BLYP predicts that TlBiS2 (R-3m) (at 1.5 GPa) has a calculated band gap of 0.6 eV. In experiments on TlBiS2 (R-3m) at ambient pressure, the band gap is 0.4 eV.

rSCAN predicts that Li2Ag4ZnPb (#166) (-3.6% biaxial strain in (0001), no Poisson relaxation) has a density of states within about 0.2 eV of the Fermi level of 0.261 states/eV per atom.

GGA-PBEsol predicts that an atomically thin sheet of Bi2O2ClBr has an electron affinity of 4.7 eV.

GGA-PBEsol gives Co3NiSi8 (#65) (ε_[010] = +1%, uniaxial) a longest distance from Co to its first shell of neighbours of 2.310 Å and a mean transverse strain of -0.374 %.

PBE+D3(BJ) predicts that WZrS3Se (#156) has a density of 6.266 g/cm³, a mean distance to the nearest neighbour of 2.518 Å, a lattice constant a of 3.348 Å, a lattice constant c of 24.58 Å and a mean distance from the Zr site to its 6 nearest neighbours of 2.584 Å.

GFN1-xTB (tight binding) gives GeSi2C2 (#160) (at p = 1 GPa) (remark: doubtful: it relaxed to a cell whose proportions differ from the given one's by over 8%) a calculated band gap of 0.0 eV.

GGA-PBEsol predicts that NaCuSe (#129) (remark: without LO-TO splitting) has a highest zone-center phonon of 189 cm-1.

PET-MAD-S 1.6 (machine-learned potential) predicts that CSi2 (#44) has a volume of 13 Å³/atom.

GGA-PBEsol gives TiNbCo4 (#51) (under biaxial strain of +2.4% in the (010) plane) a density of states within about 0.4 eV of the Fermi level of 1.476 states/eV per atom, a spin polarisation near the Fermi level of -15.41 %, a largest spin moment on one atom of 0.707 μB, an energy relative to the unstrained cell of 16.91 meV/atom and a mean in-plane stress, positive in tension of 8.758 GPa.

PW91 predicts that Sr2InVO6 (Fm-3m) (+1.5% shear strain between [110] and [001]) (remark: doubtful) has an electron effective mass of 2.10 m_e.

PBE+D4 predicts that In2Cd (I4/mmm) (on the lattice of Hg2Cd) (remark: doubtful) has a mean Fermi velocity of 12.81 10⁵ m/s.

GGA-PBE predicts that L12 VPd3 (remark: not the ground state) has a formation energy of -0.2 eV/atom.